InAgCs₂ClF₅ (No. 107)
functional: PBEsol
orientationally averaged effective hole mass (harmonic average): 1.429 m0
ΔE_mix vs. Fm3̄m Cs₂AgInCl₆ and Fm3̄m Cs₂AgInF₆: 26.04 meV atom⁻¹

Ag₃ClF₂ (No. 139)
functional: SCAN
orientationally averaged effective hole mass (harmonic average): 0.639 m0

Zn₂Mg₂SiGeO₈ (No. 8)
functional: PBE
remark: doubtful
orientationally averaged effective hole mass (harmonic average): 3.210 m0

tetradymite-type Sb₂SeTe₂, freestanding sheet, 2L
functional: RPBE+D3(BJ)
remark: doubtful
orientationally averaged effective hole mass (harmonic average): 0.210 m0

GaAl₃In₄S₃Se₅ (No. 6)
functional: LDA
orientationally averaged effective hole mass (harmonic average): 0.257 m0
ΔE_mix vs. Pm In₄Ga₄S₃Se₅ and Pm In₄Al₄S₃Se₅: -11.85 meV atom⁻¹

BiSb₅Te₉ (No. 8)
functional: r2SCAN+D3(BJ)
orientationally averaged effective hole mass (harmonic average): 0.095 m0

Zn₃MgCd₄Se₃Te₅ (No. 6)
functional: PW91
orientationally averaged effective hole mass (harmonic average): 0.201 m0

Hf₂GeSi₃N₈ (No. 6)
functional: PBE
remark: doubtful
orientationally averaged effective hole mass (harmonic average): 1.594 m0

MnCs₂H₃F₃ (No. 42)
functional: PBEsol
orientationally averaged effective hole mass (harmonic average): 2.703 m0

ordered HfSe₀.₅S₁.₅ (No. 8)
functional: PBE+D3(BJ)
orientationally averaged effective hole mass (harmonic average): 0.391 m0
ΔE_mix vs. P3̄m1 HfS₂ and P3̄m1 HfSe₂: 1.514 meV atom⁻¹

YInSc4Al4N10 (P-1)
functional: optB88-vdW
orientationally averaged effective hole mass (harmonic average): 0.422 m0

InAlBPAs₂ (No. 20)
functional: r2SCAN
orientationally averaged effective hole mass (harmonic average): 0.217 m0

Sn3S2Se4 (Cm), sheet, 2 layers
functional: r2SCAN+rVV10
orientationally averaged effective hole mass (harmonic average): 0.374 m0

Pb6S3Se2Te (C2/m)
functional: PBE
remark: doubtful
orientationally averaged effective hole mass (harmonic average): 0.105 m0

Cs2SnCl3I3 (Fmm2)
functional: PBE
remark: doubtful
orientationally averaged effective hole mass (harmonic average): 0.828 m0

HgCd₃Pb₂Se₂Te₄ (No. 8)
functional: r2SCAN
orientationally averaged effective hole mass (harmonic average): 0.547 m0
ΔE_mix vs. Cm PbCd₂SeTe₂ and Cm PbHg₂SeTe₂: -2.141 meV atom⁻¹